Relaxed structures from a DFT study of interstitial Li at the 90° Shockley partial in C (Fd-3m)

They can include metastable forms and reference structures, such as a clean host or a free molecule. Learned potentials proposed many of the starting structures, and made any amorphous part.

The defect in the dipole's cell (C576Li, charge -2, net moment 1 μB), relaxed in r2SCAN:
577
Lattice="12.3639 -12.4029 0.0097 13.8274 12.4029 -0.0127 0 0 10.0687" pbc="T T T"
C 12.945 -10.569 0.014
C 14.351 -10.038 0.016
C 9.938 -8.515 0.008
C 14.288 -8.493 0.012
C 11.379 -7.986 0.01
C 15.708 -7.961 0.009
C 6.924 -6.481 0.014
C 11.348 -6.436 0.009
C 15.691 -6.436 0.008
C 8.399 -5.932 0.005
C 12.802 -5.923 0.009
C 12.815 -4.379 0.008
C 17.141 -4.412 0.007
C 5.404 -3.858 0.004
C 14.277 -3.874 0.006
C 18.587 -3.925 0.018
C 9.893 -3.845 0.005
C 18.613 -2.399 0.026
C 22.822 -2.408 0.003
C 9.954 -2.293 0.008
C 14.34 -2.332 0.003
C 2.366 -1.817 0.016
C 11.467 -1.79 0.006
C 2.205 -0.249 0.033
C 11.624 -0.244 0.016
C 0.72 0.264 0.016
C 4.988 0.313 0.047
C 13.104 0.261 0.001
C 13.247 1.809 0.003
C 22.454 1.798 0.013
C 4.843 1.89 0.007
C 9.003 1.928 0.018
C 19.181 2.206 0.019
C 14.728 2.315 -0.003
C 10.434 2.378 0.006
C 19.262 3.792 0.02
C 10.489 3.904 0.005
C 14.812 3.861 0
C 20.769 4.328 0.014
C 11.935 4.399 0.003
C 16.295 4.363 0
C 7.64 5.95 -0.001
C 11.956 5.931 0.003
C 16.319 5.919 0
C 9.081 6.442 0.012
C 13.402 6.443 0
C 17.79 6.436 0.002
C 9.074 7.954 0.025
C 13.385 7.984 -0.001
C 17.771 8.003 -0.002
C 10.5 8.472 0
C 14.825 8.505 -0.002
C 14.762 10.051 -0.002
C 11.857 10.548 -0.008
C 20.057 -1.925 0.111
C 8.779 0.443 0.173
C 20.339 -0.434 0.378
C 7.281 0.454 0.841
C 21.898 -0.419 1.094
C 6.953 1.942 1.139
C 7.659 -3.824 1.234
C 7.674 -2.243 1.204
C 9.257 -1.745 1.249
C 18.005 -0.384 1.233
C 15.272 0.239 1.239
C 24.76 0.248 1.248
C 16.935 2.275 1.25
C 8.333 2.474 1.248
C 5.488 4.459 1.232
C 10.792 -10.583 1.269
C 12.203 -10.051 1.273
C 12.123 -8.502 1.271
C 16.433 -8.47 1.262
C 9.18 -7.995 1.271
C 13.554 -7.981 1.271
C 9.152 -6.437 1.266
C 13.529 -6.44 1.268
C 17.844 -6.438 1.255
C 6.181 -5.955 1.269
C 19.286 -5.952 1.266
C 10.613 -5.915 1.269
C 14.97 -5.927 1.266
C 19.287 -4.452 1.277
C 6.171 -4.361 1.26
C 10.621 -4.363 1.267
C 14.983 -4.397 1.265
C 20.717 -3.956 1.313
C 12.099 -3.857 1.268
C 16.428 -3.903 1.264
C 20.706 -2.454 1.348
C 16.475 -2.377 1.261
C 3.135 -2.325 1.275
C 12.162 -2.313 1.268
C 17.908 -1.907 1.268
C 22.107 -1.923 1.261
C 4.595 -1.767 1.283
C 13.648 -1.808 1.263
C 13.784 -0.263 1.255
C 4.444 -0.203 1.344
C 9.519 -0.193 1.31
C 2.902 0.29 1.305
C 10.971 0.284 1.283
C 19.487 1.586 1.292
C 11.104 1.834 1.269
C 15.426 1.785 1.252
C 2.726 1.854 1.27
C 12.563 2.333 1.265
C 21.83 2.323 1.256
C 4.111 2.402 1.26
C 17.016 3.83 1.256
C 21.565 3.812 1.26
C 12.637 3.875 1.262
C 8.351 3.961 1.258
C 18.522 4.328 1.267
C 9.788 4.429 1.262
C 14.101 4.383 1.26
C 9.801 5.941 1.268
C 14.127 5.927 1.259
C 18.532 5.912 1.261
C 11.238 6.446 1.262
C 15.588 6.44 1.258
C 11.224 7.973 1.261
C 15.569 7.993 1.258
C 12.651 8.496 1.257
C 17.025 8.522 1.258
C 12.594 10.035 1.252
C 14.009 10.567 1.255
C 13.867 12.137 1.255
C 19.383 0.142 1.395
Li 20.855 1.017 2.161
C 7.378 -0.164 2.317
C 6.214 2.469 2.436
C 12.948 -10.568 2.535
C 14.353 -10.036 2.537
C 9.94 -8.515 2.533
C 14.288 -8.494 2.53
C 11.38 -7.987 2.532
C 15.708 -7.968 2.526
C 6.922 -6.486 2.524
C 11.349 -6.437 2.528
C 15.689 -6.443 2.525
C 8.397 -5.93 2.52
C 12.802 -5.924 2.527
C 17.124 -5.939 2.519
C 12.816 -4.38 2.526
C 17.131 -4.43 2.524
C 8.394 -4.349 2.512
C 18.57 -3.962 2.529
C 14.277 -3.875 2.524
C 5.435 -3.829 2.522
C 9.887 -3.839 2.526
C 18.576 -2.48 2.538
C 22.824 -2.394 2.526
C 9.937 -2.283 2.531
C 14.338 -2.334 2.522
C 5.395 -2.229 2.515
C 2.358 -1.82 2.529
C 11.461 -1.787 2.532
C 15.795 -1.841 2.519
C 7.021 -1.706 2.451
C 15.913 -0.291 2.509
C 24.065 -0.293 2.488
C 2.199 -0.249 2.54
C 11.617 -0.243 2.546
C 17.356 0.17 2.481
C 22.566 0.207 2.457
C 0.725 0.263 2.524
C 13.107 0.262 2.531
C 13.25 1.809 2.523
C 22.471 1.818 2.491
C 4.818 1.94 2.527
C 8.972 1.878 2.517
C 19.11 2.203 2.537
C 14.732 2.313 2.519
C 10.42 2.356 2.524
C 19.247 3.785 2.528
C 10.481 3.894 2.521
C 14.814 3.86 2.518
C 6.208 3.966 2.473
C 20.766 4.317 2.511
C 11.931 4.393 2.52
C 16.297 4.362 2.517
C 7.637 4.456 2.509
C 11.954 5.928 2.519
C 16.322 5.922 2.516
C 7.641 5.957 2.52
C 9.083 6.443 2.53
C 13.401 6.441 2.518
C 17.797 6.44 2.517
C 9.077 7.951 2.544
C 13.384 7.982 2.516
C 17.782 8.018 2.514
C 10.499 8.477 2.523
C 14.823 8.503 2.515
C 14.758 10.049 2.514
C 11.857 10.548 2.509
C 10.056 -10.071 2.555
C 19.957 -1.935 2.648
C 8.827 0.315 2.553
C 17.588 1.739 2.561
C 5.039 0.442 2.699
C 19.598 -0.465 2.975
C 6.529 0.449 3.377
C 18.12 -0.454 3.619
C 21.959 -0.311 3.744
C 6.858 1.931 3.671
C 10.794 -10.584 3.799
C 12.206 -10.053 3.802
C 12.124 -8.504 3.792
C 16.431 -8.465 3.789
C 9.171 -8.01 3.788
C 13.555 -7.982 3.79
C 9.14 -6.448 3.782
C 13.529 -6.441 3.787
C 17.847 -6.438 3.775
C 6.18 -5.955 3.782
C 10.608 -5.923 3.785
C 14.97 -5.928 3.785
C 19.287 -5.947 3.788
C 6.171 -4.363 3.778
C 10.617 -4.368 3.784
C 14.984 -4.398 3.784
C 19.29 -4.444 3.797
C 20.724 -3.951 3.818
C 12.098 -3.861 3.784
C 16.429 -3.905 3.782
C 7.655 -3.824 3.769
C 16.475 -2.382 3.782
C 3.126 -2.334 3.782
C 12.164 -2.316 3.786
C 7.666 -2.238 3.752
C 17.907 -1.936 3.772
C 22.091 -1.887 3.778
C 4.564 -1.768 3.779
C 13.65 -1.809 3.782
C 9.218 -1.745 3.81
C 13.786 -0.263 3.786
C 4.296 -0.196 3.841
C 15.263 0.239 3.774
C 24.757 0.249 3.762
C 2.852 0.284 3.808
C 10.921 0.291 3.818
C 11.095 1.834 3.788
C 15.414 1.788 3.789
C 2.722 1.857 3.789
C 12.561 2.332 3.782
C 16.91 2.28 3.791
C 21.612 2.303 3.793
C 4.111 2.417 3.788
C 8.298 2.393 3.758
C 17.012 3.835 3.78
C 21.532 3.842 3.778
C 8.334 3.924 3.767
C 12.636 3.875 3.779
C 18.521 4.332 3.782
C 9.779 4.411 3.778
C 14.101 4.382 3.777
C 5.491 4.455 3.753
C 9.795 5.932 3.783
C 14.127 5.926 3.776
C 18.532 5.913 3.777
C 11.236 6.439 3.778
C 15.587 6.439 3.775
C 11.224 7.965 3.776
C 15.567 7.99 3.773
C 12.651 8.494 3.774
C 17.02 8.518 3.772
C 12.596 10.037 3.77
C 14.011 10.567 3.772
C 13.873 12.137 3.766
C 20.711 -2.444 3.851
C 9.37 -0.199 3.858
C 20.13 1.716 3.869
C 20.483 0.169 4.006
C 6.435 -0.182 4.831
C 9.921 -8.524 5.049
C 14.289 -8.492 5.049
C 11.372 -7.992 5.049
C 15.71 -7.96 5.045
C 6.92 -6.474 5.045
C 11.343 -6.441 5.045
C 15.692 -6.434 5.043
C 8.394 -5.934 5.038
C 12.8 -5.925 5.045
C 17.132 -5.928 5.037
C 8.398 -4.358 5.028
C 12.814 -4.38 5.044
C 17.144 -4.409 5.042
C 5.404 -3.857 5.037
C 14.279 -3.873 5.042
C 9.891 -3.847 5.04
C 22.825 -2.415 5.035
C 5.347 -2.299 5.028
C 9.953 -2.294 5.043
C 14.342 -2.33 5.04
C 11.466 -1.791 5.042
C 15.813 -1.836 5.034
C 6.8 -1.731 4.963
C 15.977 -0.293 5.004
C 24.095 -0.284 5.017
C 17.531 0.19 4.964
C 22.644 0.196 4.986
C 13.102 0.261 5.039
C 17.676 1.735 5.009
C 13.245 1.809 5.043
C 22.384 1.767 5.043
C 4.844 1.89 5.042
C 14.725 2.315 5.04
C 23.83 2.331 5.043
C 6.216 2.449 4.968
C 10.433 2.378 5.04
C 19.265 3.806 5.043
C 10.488 3.904 5.039
C 14.812 3.861 5.038
C 6.205 3.956 5.001
C 20.759 4.344 5.037
C 7.636 4.445 5.024
C 11.934 4.4 5.037
C 16.298 4.364 5.037
C 7.641 5.949 5.033
C 11.956 5.931 5.037
C 16.32 5.92 5.036
C 9.081 6.441 5.045
C 13.402 6.444 5.035
C 17.791 6.435 5.035
C 13.385 7.984 5.034
C 17.772 8.002 5.031
C 10.502 8.468 5.032
C 14.825 8.505 5.033
C 14.761 10.051 5.034
C 11.857 10.546 5.026
C 12.948 -10.567 5.057
C 14.354 -10.037 5.057
C 18.591 -3.924 5.054
C 18.624 -2.396 5.063
C 2.366 -1.817 5.051
C 2.206 -0.249 5.07
C 11.623 -0.244 5.052
C 0.721 0.264 5.054
C 4.989 0.313 5.082
C 9.002 1.928 5.051
C 19.253 2.226 5.063
C 9.075 7.951 5.058
C 20.071 -1.933 5.152
C 8.778 0.444 5.208
C 20.404 -0.456 5.455
C 7.281 0.454 5.875
C 21.899 -0.441 6.131
C 7.673 -2.243 6.238
C 6.953 1.942 6.174
C 10.763 -10.585 6.308
C 12.191 -10.051 6.31
C 12.118 -8.505 6.306
C 16.434 -8.47 6.297
C 9.154 -8.029 6.306
C 13.553 -7.981 6.305
C 9.13 -6.455 6.3
C 13.528 -6.439 6.303
C 17.845 -6.438 6.29
C 19.287 -5.954 6.3
C 6.179 -5.949 6.304
C 10.603 -5.929 6.303
C 14.973 -5.924 6.301
C 19.29 -4.454 6.312
C 6.171 -4.358 6.294
C 10.613 -4.369 6.302
C 14.988 -4.39 6.3
C 20.721 -3.964 6.349
C 12.096 -3.862 6.302
C 16.44 -3.893 6.299
C 7.658 -3.823 6.269
C 16.495 -2.356 6.296
C 3.136 -2.325 6.31
C 12.16 -2.315 6.303
C 17.947 -1.88 6.304
C 22.116 -1.939 6.298
C 4.595 -1.767 6.318
C 13.648 -1.809 6.297
C 9.255 -1.745 6.284
C 13.786 -0.263 6.29
C 18.086 -0.321 6.266
C 9.518 -0.192 6.345
C 15.28 0.24 6.274
C 24.747 0.247 6.286
C 2.903 0.29 6.34
C 10.969 0.284 6.318
C 11.101 1.834 6.303
C 15.435 1.784 6.287
C 2.73 1.854 6.305
C 21.547 2.221 6.308
C 12.559 2.334 6.299
C 16.967 2.273 6.288
C 4.114 2.402 6.295
C 8.333 2.474 6.283
C 17.028 3.832 6.292
C 21.496 3.814 6.297
C 12.636 3.876 6.297
C 8.351 3.96 6.292
C 18.527 4.331 6.305
C 9.788 4.428 6.297
C 14.101 4.384 6.294
C 5.489 4.459 6.266
C 9.801 5.94 6.302
C 14.126 5.928 6.294
C 18.534 5.914 6.297
C 11.238 6.445 6.297
C 15.588 6.442 6.293
C 11.224 7.971 6.296
C 15.569 7.993 6.292
C 12.65 8.496 6.292
C 17.025 8.522 6.292
C 12.592 10.036 6.288
C 14.006 10.567 6.29
C 13.862 12.138 6.291
C 20.716 -2.469 6.387
C 4.445 -0.203 6.378
C 19.895 1.696 6.369
C 19.542 0.158 6.504
C 7.378 -0.164 7.352
C 8.393 -4.348 7.546
C 5.395 -2.228 7.55
C 15.805 -1.835 7.55
C 7.021 -1.705 7.485
C 15.93 -0.286 7.535
C 24.043 -0.289 7.521
C 17.389 0.185 7.507
C 22.496 0.205 7.485
C 22.346 1.766 7.545
C 14.73 2.313 7.547
C 23.814 2.322 7.547
C 6.215 2.469 7.471
C 14.814 3.861 7.55
C 6.209 3.966 7.508
C 7.637 4.455 7.544
C 16.323 5.923 7.55
C 17.782 8.019 7.549
C 14.822 8.504 7.55
C 14.757 10.05 7.548
C 11.852 10.551 7.545
C 12.947 -10.567 7.564
C 14.354 -10.036 7.567
C 9.915 -8.528 7.562
C 14.288 -8.493 7.563
C 11.37 -7.995 7.562
C 15.709 -7.968 7.559
C 6.919 -6.475 7.563
C 11.342 -6.443 7.561
C 15.691 -6.441 7.558
C 8.392 -5.93 7.556
C 12.8 -5.926 7.56
C 17.126 -5.937 7.553
C 12.814 -4.381 7.559
C 17.135 -4.427 7.557
C 18.574 -3.96 7.562
C 14.279 -3.873 7.557
C 5.434 -3.828 7.558
C 9.885 -3.841 7.56
C 18.588 -2.476 7.572
C 22.824 -2.398 7.565
C 9.936 -2.283 7.564
C 14.342 -2.332 7.554
C 2.358 -1.82 7.563
C 11.459 -1.787 7.565
C 2.199 -0.249 7.573
C 11.617 -0.243 7.579
C 0.722 0.264 7.557
C 8.826 0.315 7.587
C 13.106 0.262 7.562
C 17.639 1.735 7.568
C 13.248 1.81 7.553
C 4.82 1.94 7.561
C 8.972 1.878 7.551
C 19.249 2.23 7.619
C 10.418 2.356 7.558
C 19.262 3.806 7.586
C 10.48 3.894 7.556
C 20.759 4.34 7.562
C 11.931 4.394 7.555
C 16.301 4.364 7.55
C 11.954 5.928 7.554
C 7.642 5.956 7.555
C 9.084 6.441 7.566
C 13.401 6.442 7.552
C 17.798 6.442 7.553
C 9.078 7.947 7.581
C 13.383 7.983 7.551
C 10.5 8.474 7.561
C 19.97 -1.941 7.682
C 5.039 0.442 7.733
C 19.642 -0.454 7.975
C 6.529 0.449 8.411
C 18.124 -0.451 8.648
C 6.858 1.931 8.706
C 10.783 -10.584 8.809
C 12.2 -10.053 8.813
C 12.121 -8.505 8.819
C 16.431 -8.465 8.823
C 9.169 -8.011 8.822
C 13.554 -7.982 8.82
C 9.14 -6.448 8.816
C 13.528 -6.441 8.819
C 17.846 -6.438 8.809
C 6.18 -5.953 8.822
C 10.608 -5.924 8.818
C 14.97 -5.928 8.817
C 19.287 -5.947 8.822
C 6.171 -4.363 8.814
C 10.617 -4.368 8.817
C 14.984 -4.397 8.816
C 19.29 -4.444 8.831
C 12.098 -3.861 8.817
C 16.43 -3.904 8.814
C 7.655 -3.824 8.804
C 16.477 -2.38 8.812
C 3.125 -2.334 8.815
C 12.164 -2.316 8.817
C 7.667 -2.238 8.786
C 17.911 -1.933 8.8
C 22.088 -1.882 8.818
C 4.564 -1.768 8.813
C 13.65 -1.809 8.813
C 9.218 -1.745 8.843
C 13.787 -0.262 8.813
C 21.946 -0.304 8.782
C 15.264 0.24 8.797
C 24.746 0.249 8.79
C 2.852 0.284 8.841
C 11.095 1.834 8.821
C 15.415 1.789 8.801
C 2.722 1.858 8.82
C 12.561 2.332 8.813
C 16.915 2.28 8.796
C 21.6 2.296 8.842
C 4.111 2.417 8.821
C 8.298 2.393 8.793
C 17.015 3.836 8.81
C 21.532 3.841 8.82
C 8.334 3.924 8.802
C 12.636 3.875 8.812
C 18.522 4.337 8.828
C 9.779 4.411 8.813
C 14.101 4.382 8.81
C 5.491 4.455 8.787
C 9.796 5.931 8.819
C 14.126 5.926 8.81
C 18.532 5.915 8.816
C 11.236 6.439 8.813
C 15.587 6.439 8.809
C 11.224 7.966 8.813
C 15.567 7.99 8.807
C 12.65 8.495 8.809
C 17.02 8.518 8.807
C 12.594 10.038 8.805
C 14.01 10.568 8.806
C 13.868 12.137 8.796
C 20.724 -3.951 8.854
C 20.71 -2.445 8.889
C 4.296 -0.196 8.875
C 9.37 -0.199 8.891
C 10.921 0.291 8.851
C 20.126 1.724 8.905
C 20.488 0.186 9.021
C 6.435 -0.182 9.865
C 6.8 -1.731 9.997
C 15.963 -0.296 10.029
C 17.493 0.179 9.991
C 22.648 0.211 10.022
C 17.634 1.739 10.011
C 6.215 2.449 10.002
C 6.204 3.956 10.036
C 10.044 -10.068 10.056
C 17.13 -5.929 10.07
C 8.399 -4.357 10.062
C 5.347 -2.299 10.063
C 15.805 -1.84 10.064
C 24.093 -0.285 10.052
C 7.636 4.446 10.058
